DFT results

formula; symmetry; method; V/N [Å^3/atom]
Bi2Fe; I4/mcm; r2SCAN; 23.9